Calculated properties

* Br₃Cl₂Na₃O₄ (C2/m, no. 12), gap: HSE06, wavelength: 589, thickness: 500: r2SCAN with independent particles and HSE06's gap, where absorption reaches 1 per μm photon energy at which absorption reaches 1 per μm 3.20 eV
* SnF3 (R-3): r2SCAN density 4.29 g/cm³, energy above competing phases 29 meV/atom, cohesive energy 4.05 eV/atom
* AgCl₄Sc (P2/c, no. 13): r2SCAN+D4 density 3.40 g/cm³, energy above competing phases 13 meV/atom
* CeRh₂Sb₂Th (P-4m2, no. 115), temperature: 300: PBEsol lattice thermal conductivity in its best direction at 300 K by the Boltzmann equation in PBEsol 2.38 W/(m K), lattice thermal conductivity in its worst direction at 300 K by the Boltzmann equation in PBEsol 2.13 W/(m K), ratio of the best direction's lattice thermal conductivity to the worst's at 300 K by the Boltzmann equation in PBEsol 1.12, mean lattice thermal conductivity with one isotope of each element at 300 K by the Boltzmann equation in PBEsol 2.30 W/(m K), mean width of the phonons, as a share of their frequency, at 300 K by the Boltzmann equation in PBEsol 2.9 %, share of the lattice thermal conductivity that is tunnelling between modes at 300 K by the Boltzmann equation in PBEsol 7 %
* AlErO₆W (P312, no. 149): PET-OMat, quasi-harmonic to first order (on a structure that the potential relaxed and DFT didn't) mean linear thermal expansion at 300 K by a learned potential 5.6 10⁻⁶/K, mean linear thermal expansion from 300 to 1000 K by a learned potential 6.9 10⁻⁶/K, mean Grüneisen parameter at 300 K by a learned potential 1.00, thermal expansion along a at 300 K by a learned potential 4.7 10⁻⁶/K, thermal expansion along b at 300 K by a learned potential 4.7 10⁻⁶/K, thermal expansion along c at 300 K by a learned potential 7.3 10⁻⁶/K
* Ca₂Ga₂O₅ (Ima2, no. 46): r2SCAN density-of-states mass of the electrons 0.33 mₑ, electron mass in the lightest direction 0.32 mₑ, electron mass in the heaviest direction 0.36 mₑ, electrons' distance to the next band at their edge 2.53 eV, density-of-states mass of the holes 3.37 mₑ, hole mass in the lightest direction 0.40 mₑ
* Al₂Ga₂Na (I4/mmm, no. 139): r2SCAN net magnetic moment 0.0 μB per atom
* BrCuTe₄Zn₄ (Cm, no. 8): HSE06 calculated least direct gap 2.19 eV
* CuLuO₂ (P6₃/mmc, no. 194), temperature: 300: Boltzmann equation in r2SCAN mean lattice thermal conductivity in r2SCAN at 300 K 20.3 W/(m K)
* B₆Li₄O₁₂Ti₁₁ (C2/m, no. 12): r2SCAN net magnetic moment 0.0 μB per atom
* CdSiTe₄Tl₂ (I-42m, no. 121): r2SCAN+rVV10 volume 31 Å³ per atom
* Fe₃Te₃Tl (P6₃/m, no. 176), no spin: r2SCAN+rVV10 formation energy 0.2 eV per atom